{"formula": "KFeFCl₂", "sg": "P4/mmm", "case": "O dopant on a F site (O(F)), 1 out of 6", "xc": "r2SCAN", "ΔE_sub [eV]": 1.56}
{"formula": "CsRb₂YI₆", "sg": "R3", "case": "Te dopant on an I site (Te(I)) (site 1 of 2), 1 out of 18", "xc": "MS-B86bl", "remark": "doubtful: it includes the strain energy of another functional's geometry", "ΔE_sub [eV]": 2.00}